Calculated properties

We ran DFT (r2SCAN) on InZrSc₅Sn [Amm2] and found that its density is 4.993 g/cm3, its ⟨d_NN⟩ is 3.137 Å, its unit cell dimension a is 5.142 Å, its unit cell dimension b is 6.441 Å, its unit-cell parameter c is 11.04 Å and its mean In-site bond distance (CN = 12) is 3.184 Å.
We ran DFT (r2SCAN) on LaCoSn₄ [Cmcm] and found that its density is 7.876 g/cm3, its ⟨d_NN⟩ is 2.795 Å, its unit cell dimension a is 4.432 Å, its unit cell dimension b is 18.27 Å, its unit-cell parameter c is 7.007 Å and its d_avg (Sn site to first-shell neighbours) is 3.103 Å.
We ran DFT-PBEsol on NiHg₃ [Pm3̄m] and found that its density is 15.08 g/cm3, its ⟨d_NN⟩ is 2.952 Å, its unit cell dimension a is 4.174 Å and its mean Hg-site bond distance (CN = 12) is 2.952 Å.
We ran DFT-PBEsol on PdSn [P2₁/m] and found that its density is 10.06 g/cm3, its ⟨d_NN⟩ is 2.761 Å, its unit cell dimension a is 3.391 Å, its unit cell dimension b is 4.250 Å, its unit-cell parameter c is 5.426 Å and its lattice angle β of the conventional cell is 108.1 degrees.
We ran DFT (r2SCAN) on WNbSi₃C₅ [P3m1] and found that its density is 6.010 g/cm3, its ⟨d_NN⟩ is 1.932 Å, its unit cell dimension a is 3.134 Å, its unit-cell parameter c is 13.68 Å and its mean Nb-site bond distance (CN = 4) is 2.075 Å.
When SnZrS2Se2 [C2/m] is calculated with r2SCAN+D3(BJ), the density is 4.830 g/cm3, the ⟨d_NN⟩ is 2.618 Å, the unit cell dimension a is 13.85 Å, the unit cell dimension b is 3.717 Å, the unit-cell parameter c is 6.505 Å and the lattice angle β of the conventional cell is 117.5 degrees.
When MgY₂Pd₃ [P4/mmm] is calculated with DFT (r2SCAN), the density is 7.349 g/cm3 and the ⟨d_NN⟩ is 2.917 Å.
We ran DFT-PBEsol on TbTe [Fm-3m] (+1% biaxial strain in the (110) plane) and found that its density is 8.114 g/cm3, its ⟨d_NN⟩ is 3.073 Å, its d_min(Te–first shell) is 3.073 Å and its longest Te bond length in the first coordination shell is 3.105 Å.
When HfZrFe₄ [P3̄m1] is calculated with DFT (r2SCAN), the density is 9.243 g/cm3, the ⟨d_NN⟩ is 2.633 Å, the unit cell dimension a is 5.010 Å, the unit-cell parameter c is 8.151 Å and the mean Zr-site bond distance (CN = 16) is 2.973 Å.
We ran DFT (r2SCAN) on Pd7Tl [Fm-3m] and found that its density is 12.55 g/cm3, its ⟨d_NN⟩ is 2.811 Å, its unit cell dimension a is 7.951 Å and its mean Tl-site bond distance (CN = 12) is 2.811 Å.
We ran DFT (r2SCAN) on GaAlSbAs [Pmm2] and found that its density is 4.695 g/cm3, its ⟨d_NN⟩ is 2.530 Å, its unit cell dimension a is 4.184 Å, its unit cell dimension b is 4.189 Å, its unit-cell parameter c is 5.921 Å and its mean Sb-site bond distance (CN = 4) is 2.628 Å.
When V₅Mo₂ [I4/mmm] is calculated with DFT (r2SCAN), the density is 7.612 g/cm3, the ⟨d_NN⟩ is 2.613 Å, the unit cell dimension a is 3.043 Å, the unit-cell parameter c is 21.04 Å and the d_avg (V site to first-shell neighbours) is 2.710 Å.